Computed values

Within DFT (r2SCAN), S replacing Mo at the coincidence heterointerface of the tetragonal polymorph of MoSi$_{2}$, (110) face, and the N-terminated (0001) face of WC-prototype TaN (substituting on the most compressed Mo site, one solute atom per 0.71 nm², matched at 4:9 surface cells, rotated by 0.1°, TaN strained by 2.8% and 2.5%) (remark: not checked against measurements; an idealized interface, with no sites tried inside the TaN) is found to have a segregation energy from a substitutional site in bulk MoSi2 (negative if bound) of -4.66 eV.

C substituting for Si at the coincidence interface of tetragonal MoSi$_{2}$(110) with TiN(001) (substituting for Si 1.0 Å from the interface plane, one solute atom per 1.06 nm², matched at 6:12 surface cells, rotated by 1.7°, TiN strained by 2.7% and -3.8%) was studied in DFT (r2SCAN) (remark: not checked against measurements; an idealized interface, with no sites tried inside the TiN), where its segregation energy from a substitutional site in bulk MoSi2 (negative if bound) equals -1.05 eV.

Within RPBE, Co-substituted Si site at the tetragonal MoSi$_{2}$(110)–β-Si$_{3}$N$_{4}$(0001) coincidence-lattice interface (one solute atom per 0.53 nm², matched at 3:1 surface cells, rotated by 29.9°, Si3N4 strained by 3.1% and 2.8%) (remark: not checked against measurements; an idealized interface, with no sites tried inside the Si3N4) is found to have a segregation energy from a substitutional site in bulk MoSi2 (negative if bound) (most stable site) of -1.17 eV.

Within DFT (r2SCAN), B on Si at the coincident-site interface of tetragonal MoSi$_{2}$ (110) and bcc Ta (110) (substituting on the most compressed Si site, one solute atom per 1.06 nm², matched at 3:7 surface cells, rotated by 24.7°, Ta strained by 1.4% and -3.1%) (remark: not checked against measurements; an idealized interface, with no sites tried inside the Ta) is found to have a segregation energy from a substitutional site in bulk MoSi2 (negative if bound) of 0.09 eV.

S-on-Si substitution at the tetragonal-MoSi$_{2}$(110)/wurtzite-AlN(000$\bar{1}$) coincidence interface, N-terminated on the AlN side (one solute atom per 0.71 nm², matched at 4:9 surface cells, rotated by 0.1°, AlN strained by -2.8% and -3.1%) was studied in RPBE (remark: not checked against measurements; an idealized interface, with no sites tried inside the AlN), where its segregation energy from a substitutional site in bulk MoSi2 (negative if bound) (most stable site) equals -1.19 eV.

Within DFT (r2SCAN), Cu substituting for Si at the (211) twin boundary in C11b MoSi2 (substituting for Si 2.5 Å from the boundary plane, one solute atom per 0.85 nm²) (remark: not checked against measurements) is found to have a segregation energy from a substitutional site in bulk MoSi2 (negative if bound) of -0.08 eV.

substitutional Ru on an Si site at the coincidence interface between tetragonal MoSi$_{2}$(110) and Si-terminated cubic 3C-SiC(111) (one solute atom per 0.71 nm², matched at 4:9 surface cells, rotated by 0.1°, SiC strained by -2% and -2.3%) was studied in DFT (r2SCAN) (remark: not checked against measurements; an idealized interface, with no sites tried inside the SiC; may not be fully relaxed), where its segregation energy from a substitutional site in bulk MoSi2 (negative if bound) (most stable site) equals -3.22 eV.

Within RPBE+D4, Al on the Si site at the coincidence interface between the (110) face of tetragonal MoSi$_{2}$ and two graphene layers (one solute atom per 0.71 nm², matched at 4:13 surface cells, rotated by 13.9°, graphene strained by 2.1% and 1.8%) (remark: not checked against measurements; an idealized interface, with no sites tried inside the graphene) is found to have a segregation energy from a substitutional site in bulk MoSi2 (negative if bound) (most stable site) of -0.41 eV.

Within DFT (r2SCAN), Mn substituting for Mo at the coincidence interface of tetragonal MoSi2(110) with Ti(0001) (one solute atom per 0.71 nm², matched at 4:9 surface cells, rotated by 0.1°, Ti strained by 2.8% and 2.5%) (remark: not checked against measurements; an idealized interface, with no sites tried inside the Ti) is found to have a segregation energy from a substitutional site in bulk MoSi2 (negative if bound) (most stable site) of -0.80 eV.